DFT results

Formula, Symmetry, Theory, Volume per atom [Å³/atom]
BaTa₂O₃(PO₄)₂, "R32, no. 155", r2SCAN meta-GGA, 14